LaCoAl$_6$ (space group P4/mmm) by PET-OMAD-S (machine-learned potential) → shear modulus (VRH average) 48.88 GPa, VRH Young's modulus 122.7 GPa, elastic stiffness constant C$_{11}$ 141.8 GPa, elastic stiffness constant C$_{12}$ 52.48 GPa, elastic stiffness constant C$_{13}$ 56.42 GPa, elastic stiffness constant C$_{33}$ 137.7 GPa
Sr$_2$CdBi$_2$ (space group Cmc2$_1$), constrained to the Sr$_2$CdSb$_2$ lattice by PET-MAD-S 1.6 (machine-learned potential) (remark: without LO-TO splitting) → maximum zone-center phonon frequency (no LO-TO splitting) 162 cm^-1
PdAl (space group Pmmn) by PET-OMat-S (machine-learned potential) (remark: without LO-TO splitting) → maximum zone-center phonon frequency (no LO-TO splitting) 294 cm^-1
tetragonal GeS$_2$ (space group I-42d) by WC → theoretical direct band gap 2.563 eV